Simulation summary

| formula | symmetry | case | method | computed energy gap [eV] | experiment |
|---|---|---|---|---|---|
| beta-tridymite SiO2 | P63/mmc | +0.75% shear strain between [11-20] and [0001] | HSE06 | 7.19 | unstrained SiO2 (amorphous, fused silica): band gap = 9.0 eV (298 K) |
| Y2Cu2S5 | P42/m | - | HSE06 | 0.00 | - |
| InAl2NP2 | P3m1 | - | r²SCAN | 0.00 | - |
| Ba2Cu2AsSbF2 | P4mm | -1.2% biaxial strain in the (001) plane | HSE06 | 0.00 | - |